{"formula": "CaCoF4", "sg": "P2/c", "xc": "r²SCAN+U", "net spin moment [Bohr magnetons per atom]": 0.00}
{"formula": "CrNpO6", "sg": "P4_2/m", "xc": "r²SCAN+U", "remark": "the magnetic order is undecided", "net spin moment [Bohr magnetons per atom]": 0.00}
{"formula": "MnAl2O(BO3)2", "sg": "R-3", "xc": "r²SCAN+U", "net spin moment [Bohr magnetons per atom]": 0.42}
{"formula": "cubic Cs2SnBr6", "xc": "vdW-DF3-opt2", "net spin moment [Bohr magnetons per atom]": 0.00}